{"formula": "monoclinic Ti₂TaCrN₃", "sg": "C2/m, monoclinic", "xc": "PET-OMat-S (machine-learned potential)", "alloy formation enthalpy from the I4/mmm parent compounds Ti₂Cr₂N₃ and Ti₂Ta₂N₃ [meV/atom]": 12.53}